First-principles data

Q: What does LDA give for MnNBr (space group P6̄m2, No. 187) (remark: not the ground state)?
A: The V/N is 16.6 A^3/atom.

Q: What does GGA-PBE give for wurtzite ZnO (space group P63mc) (+1% uniaxial strain along [0001])?
A: The ⟨ε⊥⟩ is -0.312 %.